DFT results

CeNi2Al3 [P6/mmm], neutral Ce monovacancy, 36-atom cell by DFT-PBEsol → density of states within about 0.4 eV of the Fermi level 1.449 states/eV per atom
SrTaIr2Al [I-4m2], neutral Al on the Ir site, 25-atom cell by DFT-r2SCAN → density of states within about 0.4 eV of the Fermi level 0.672 states/eV per atom
La2FeZnO6 [R-3], neutral Fe on the La site, 40-atom cell by r²SCAN+rVV10 (remark: doubtful: the cells may differ in a second way, such as a distortion that only some of them made, so their differences needn't come from the stated change) → density of states within about 0.4 eV of the Fermi level 0.120 states/eV per atom, spin polarisation near the Fermi level 81.50 %
Zr7TaCo2Ni2 [Cmm2] by DFT-PBEsol → density of states within about 0.4 eV of the Fermi level 1.119 states/eV per atom, energy of mixing from Ta4CoNi and Zr4CoNi in the Cmme structure 10.16 meV/atom
ZrWCoSi2 [I-4m2] by rev-vdW-DF2 → density of states within about 0.4 eV of the Fermi level 0.886 states/eV per atom, spin polarisation near the Fermi level -18.99 %, largest spin moment on one atom 0.801 μB
La6CuSe5 [C2/m], neutral La monovacancy (site 2 of 2), 36-atom cell by DFT-PBEsol → density of states within about 0.4 eV of the Fermi level 0.629 states/eV per atom
Ta2NbCN2 [P3m1], P-on-N substitution (next to 6 Ta), 1 in 8 by DFT-PBEsol → density of states within about 0.4 eV of the Fermi level 0.421 states/eV per atom
ordered La3AsSe0.5S1.5 [C2/m], neutral La monovacancy (next to 2 As, 3 S and 1 Se), 36-atom cell by DFT-PBEsol → density of states within about 0.4 eV of the Fermi level 0.382 states/eV per atom